Computed values

aqueous [AuBr3(H2O)], square planar, singlet by B3LYP-D4/C-PCM with no outer waters → shortest Au–Br bond distance 2.415 angstrom, d_max(Au–Br) 2.477 angstrom, distance between gold and the coordinated water oxygen 2.132 angstrom